Computed values

rev-vdW-DF2 predicts that Mo((CH3)3CN)2(HN(CH3)2)(NH) adsorbed on Mo/N-terminated β-Mo2N(001) has a C-C bond length within the adsorbate of 1.54 Å.